Simulation summary

We ran TPSS on tetragonal TiBaN2 in P4/nmm (remark: doubtful) and found that its hole mass (harmonic mean over directions) is 0.767 m_e.
When monoclinic InMgAgSe3 in Cm is calculated with r2SCAN meta-GGA (remark: doubtful), the hole mass (harmonic mean over directions) is 0.869 m_e.
We ran r²SCAN+SOC on Ga2Al3P2Sb3 in R3m and found that its hole mass (harmonic mean over directions) is 0.158 m_e.
We ran N12 on Pb2Ge2SeSTe2 in Pm (remark: doubtful) and found that its hole mass (harmonic mean over directions) is 0.330 m_e.
We ran DFT (PBEsol) on CdHgZnS3 in Cm and found that its hole mass (harmonic mean over directions) is 0.222 m_e, its shear modulus (Hill average) is 21.28 GPa, its Young's modulus (Hill average) is 57.64 GPa, its Poisson's ratio (Hill average) is 0.354 and its longitudinal speed of sound in a polycrystal is 4.056 km/s.
When Sr2HgO3 in R-3m is calculated with r2SCAN meta-GGA, the hole mass (harmonic mean over directions) is 1.325 m_e.
When PbMgCd2Zn2Se6 in Cm is calculated with HSE06 hybrid DFT (remark: doubtful), the hole mass (harmonic mean over directions) is 1.522 m_e.
When rhombohedral ZrLa2MgO6 in R3 is calculated with DFT (PBEsol), the hole mass (harmonic mean over directions) is 1.202 m_e, the shear modulus (Hill average) is 67.63 GPa, the Young's modulus (Hill average) is 168.9 GPa, the elastic constant C11 is 260.2 GPa and the elastic constant C12 is 118.9 GPa.
We ran HSE06 hybrid DFT on Rb2KNa3F6 in C2 (remark: doubtful) and found that its hole mass (harmonic mean over directions) is 3.942 m_e.
We ran DFT (PBEsol) on LaHfTaO6 in P42nm and found that its hole mass (harmonic mean over directions) is 4.816 m_e.
We ran mBJ on rhombohedral BiCa2SbO6 in R-3 and found that its hole mass (harmonic mean over directions) is 1.681 m_e.
We ran DFT-LDA on monoclinic Al2Ag2SeS3 in C2 (remark: doubtful) and found that its hole mass (harmonic mean over directions) is 0.580 m_e.
When tetragonal Cd2KCsCl4Br2 in I4/mmm is calculated with r2SCAN meta-GGA, the hole mass (harmonic mean over directions) is 0.558 m_e and the highest zone-centre vibration of the computed cell is 266.6 cm⁻¹.
We ran PBEsol+D3(BJ) on BeZnCd2S4 in P-42m and found that its hole mass (harmonic mean over directions) is 0.432 m_e, its shear modulus (Hill average) is 27.38 GPa, its Young's modulus (Hill average) is 73.51 GPa, its highest zone-centre vibration of the computed cell is 507.0 cm⁻¹, its Poisson's ratio (Hill average) is 0.342 and its longitudinal speed of sound in a polycrystal is 5.047 km/s.
We ran r²SCAN+D3(BJ)-ATM on orthorhombic BiAgFr2Br3Cl3 in Fmm2 and found that its hole mass (harmonic mean over directions) is 0.390 m_e and its highest zone-centre vibration of the computed cell is 242.9 cm⁻¹.
When orthorhombic AuLaOS in Cmme is calculated with TPSS, the hole mass (harmonic mean over directions) is 0.305 m_e.